DFT results

aqueous [MoO3(C6H5O3)(H2O)]⁻, distorted octahedral, singlet, ligand bound by 1 carbonyl O and 1 phenolic O; ligand, in any protonation state: maltolate by ωB97M-V/SMD//B3LYP-D4 with no outer waters → E_HOMO -8.435 eV, energy of the lowest unoccupied molecular orbital (which may be diffuse) 0.421 eV, ΔE_solv (continuum model) -380.4 kJ mol⁻¹, μ (center-of-mass origin) 22.61 D